Calculated properties

Q: What does ωB97M-V/SMD//B3LYP-D4 give for the fourth transition state in the aqueous cleavage of the Hf-N bond of Hf(NH2)3-NHHf(NH2)3 (a cluster model of a nitrogen-rich nitride of Hf) by HF2⁻ (3 further explicit waters, etchant at 1 mol/L, a path on which the metal first binds the new group; at this point: H transfer)?
A: The Wiberg bond order between the central Hf and the leaving N is 0.30, the q_IAO(central Hf) is 1.56 e and the IAO charge q(N) of the leaving atom is -0.98 e.